Calculated properties

Compound	System	Method	Remark	Thermochemical threshold energy at 0 K [eV]
gas-phase ion-pair formation e⁻ + CrO2(OH)(OtBu) → CrO(OH)(OtBu)⁺ + O⁻ + e⁻	-	PBE0-D3(BJ)//ωB97X-D3(BJ)	not checked against measurements; the double hybrid and the other functionals disagree	11.24
gas-phase dissociative ionization e⁻ + GeMe3(OSiH3) → GeMe2(OSiH3)⁺ + CH3 + 2 e⁻	-	CCSD(T)//ωB97X-D3(BJ)	not checked against measurements	9.97
gas-phase dissociative ionization e⁻ + AsMe2(OSiMe3) → AsMe(OSiMe3) + CH3⁺ + 2 e⁻	-	CCSD(T)//ωB97X-D3(BJ)	not checked against measurements	12.54
the gas-phase ion-pair formation e⁻ + TeMe(OSiMe3) → Te(OSiMe3)⁻ + CH3⁺ + e⁻	-	ωB97M-V//ωB97X-D3(BJ)	not checked against measurements	9.96
dissociative ionization of gas-phase Mg(OH)(Me-amd) with the charge on the Mg(OH) fragment, e⁻ + Mg(OH)(Me-amd) → Mg(OH)⁺ + Me-amd + 2 e⁻	Me-amd: N,N'-dimethylacetamidinato	r2SCAN-D4//ωB97X-D3(BJ)	not checked against measurements	11.55
gas-phase dissociative electron attachment e⁻ + CoCp(C2Me2)(CO) → CoCp(CO)⁻ + MeC≡CMe	C2Me2: 2-butyne	PBE0-D3(BJ)//ωB97X-D3(BJ)	not checked against measurements; the double hybrid and the other functionals disagree	-0.01
gas-phase dissociative ionization e⁻ + LaH(NEtMe)2 → La(NEtMe)2⁺ (rearranged) + H + 2 e⁻	-	r2SCAN-D4//ωB97X-D3(BJ)	not checked against measurements	7.30
gas-phase dissociative ionization e⁻ + Ni(OH)(hfac) → Ni(hfac)⁺ + OH + 2 e⁻	hfac: hexafluoroacetylacetonato	ωB97M-V//ωB97X-D3(BJ)	not checked against measurements	11.71
gas-phase dissociative ionization e⁻ + AsCl2(hmds) → AsCl(hmds) + Cl⁺ + 2 e⁻	hmds: bis(trimethylsilyl)amido	PBE0-D3(BJ)//ωB97X-D3(BJ)	not checked against measurements	16.19
OAc⁻ formation from gaseous Co(OAc)₃ by electron-induced ion-pair dissociation, leaving Co(OAc)₂⁺	-	PBE0-D3(BJ)//ωB97X-D3(BJ)	not checked against measurements	7.42
the gas-phase dissociative electron attachment e⁻ + V(NtBu)F3 → VF3⁻ + NtBu	-	r2SCAN-D4//ωB97X-D3(BJ)	not checked against measurements	2.67
gas-phase dissociative ionization e⁻ + MnCp(CO)2(N2) → MnCp(CO)(N2)⁺ + CO + 2 e⁻	-	r2SCAN-D4//ωB97X-D3(BJ)	a ground state's spin is unsure	9.30
gas-phase dissociative ionization e⁻ + Mg(EtCp)(NH2) → Mg(EtCp) + NH2⁺ + 2 e⁻	-	B2GP-PLYP-D3(BJ)//ωB97X-D3(BJ)	not checked against measurements	14.63
reaction WCl₅(NiPr₂)(g) + e⁻ → WCl₅⁻(g) + NiPr₂(g)	-	B2GP-PLYP-D3(BJ)//ωB97X-D3(BJ)	not checked against measurements	-0.90
gas-phase dissociative electron attachment e⁻ + GaMe2(NEtMe) → GaMe2⁻ + NEtMe	-	CCSD(T)//ωB97X-D3(BJ)	not checked against measurements	2.51
gas-phase dissociative ionization e⁻ + Mg(EtCp)F → Mg(EtCp) + F⁺ + 2 e⁻	-	B2GP-PLYP-D3(BJ)//ωB97X-D3(BJ)	not checked against measurements	23.43